First-principles data

LAK on r2SCAN geometries run on InGaZnO4 (amorphous, low density, 5.24 g/cm³), O atom (bonded to 1 In and 2 Ga at 1.85 to 2.18 Å), undefected host, quenched structure no. 3 (remark: such values missed their lab check; a learned potential made the glass) finished: ¹⁷O NMR quadrupolar coupling parameter C_Q = 4.05 MHz